With r2SCAN shifted to the HSE06 gap with spin–orbit coupling, we obtain for YBi3Te6 in P2_1/m an index of refraction at 30° to the a-axis for a wavelength of 589 nm of 4.27, an index of refraction for b-polarized light (589 nm) of 4.22 and a refractive index at 50° from [001] at a wavelength of 589 nm of 4.39.